compound & symmetry & case & functional & remark & result \\
\hline
monoclinic C4H6Te4 & P2_1/c & - & HSE06+D3(BJ) & - & volume 14 Å³ per atom \\
tetragonal Pb5S2SeTe2 & I4mm & P = 6 GPa & PET-OMAD-S (machine-learned potential) & - & volume 27 Å³ per atom \\
Pt2Ag & Cmmm & - & r²SCAN & - & volume 16 Å³ per atom \\
rhombohedral Li3MoO3Cl3 & R3 & - & HSE & - & formation enthalpy -1.8 eV per atom \\
C8H6Cl4 & P-1 & - & PBE0 & - & theoretical Eg 5.0 eV \\
Mg4Rh8Al3Si & Pm-3m & - & r²SCAN & - & unit cell dimension a 6.015 Å; crystallographic density Dx 7.854 g/cm^3; average nearest-neighbor distance 2.586 Å \\
orthorhombic Mo3Rh4Ni & Cmm2 & - & PET-OMat-S (machine-learned potential) & - & formation enthalpy -0.1 eV per atom \\
trigonal Co3AgAl4 & P3m1 & - & rVV10 & without LO-TO splitting & top zone-centre optical mode 340 cm-1 \\
tetragonal Ca3PBrCl2 & P4/mmm & - & GGA-PBEsol & - & elastic stiffness constant C33 105.5 GPa; elastic stiffness constant C44 20.63 GPa; Poisson's ratio νH in the Hill approximation 0.233; polycrystalline longitudinal sound velocity 5.402 km/s; transverse acoustic velocity vT in polycrystalline form 3.188 km/s; Debye temperature (elastic) 353.5 K \\
trigonal Cr2S3Se & P3m1 & (0001) biaxial strain, ε∥ = +1%, ε⊥ = 0 & HSE12 & - & theoretical minimum direct energy gap 0.798 eV \\
trigonal YLuTi2O6 & P-3m1 & cell parameters taken from YLuAl2O6 & DFT-LDA & - & theoretical Eg 0.0 eV \\
orthorhombic Hf4CN & Cmmm & - & GGA-PBEsol & - & theoretical Eg 0.0 eV \\
monoclinic TaNb2Co2Al7 & Cm & +1.5% strain applied along the [010] axis & r²SCAN & - & maximum first-shell bond length around tantalum 2.892 Å; mean lateral strain ε_lat -0.273 % \\
CaMgTa4O10 & Amm2 & - & r²SCAN & - & crystallographic density Dx 6.605 g/cm^3; average nearest-neighbor distance 1.926 Å; unit cell dimension a 11.54 Å; cell length b 3.903 Å; c lattice constant 10.58 Å; mean radius of the first coordination shell around the tantalum site 1.771 Å \\
tetragonal Y2PdMn3Al4 & P-4m2 & - & GGA-PBEsol & - & N(E) within ~0.2 eV of EF 0.913 states/eV per atom; degree of spin polarisation around EF -35.01 %; Hill shear modulus 31.01 GPa; E_Hill 83.00 GPa; elastic stiffness constant C11 98.18 GPa; elastic stiffness constant C12 72.08 GPa \\
monoclinic Cu2CaGeS2Se2 & C2 & - & MACE-MPA-0 (machine-learned potential) & - & volume 22 Å³ per atom \\
orthorhombic In4GaB2P7 & Imm2 & (010) biaxial strain, ε∥ = +3%, ε⊥ = 0 & r²SCAN & - & average nearest-neighbor distance 2.294 Å; shortest center-to-vertex distance in the B coordination polyhedron 1.991 Å; maximum first-shell bond length around boron 2.282 Å \\
rhombohedral Cd3ZnS2Te2 & R3m & -1% equibiaxial strain in (0001) & optB88-vdW & - & E(ε) − E(0) 1.546 meV/atom; mean in-plane normal stress in the tension-positive convention -0.851 GPa \\
monoclinic La4PdPS2 & P2/m & - & HSE & - & volume 27 Å³ per atom \\
orthorhombic Sr4Ga3Ge & Pmm2 & - & SevenNet-0 (machine-learned potential) & - & formation enthalpy -0.5 eV per atom \\
tetragonal Ru2NiSn & P4/mmm & - & GGA-PBEsol & - & formation enthalpy 0.1 eV per atom \\
monoclinic K2PdHg2Cl8 & C2/m & -1.5% equibiaxial strain in (100) & CHGNet 0.3.0+D3(BJ) (machine-learned potential) & doubtful: it relaxed to a cell whose proportions differ from the given one's by over 8% & volume 26 Å³ per atom \\
trigonal CaLaAu2Pb2 & P-3m1 & - & HISS & - & theoretical Eg 0.0 eV \\
monoclinic AgCrP2S6 & P2/c & +2.4% strain applied along the [001] axis & DFT-LDA & not the ground state & largest local magnetic moment (spin contribution) 3.002 μB \\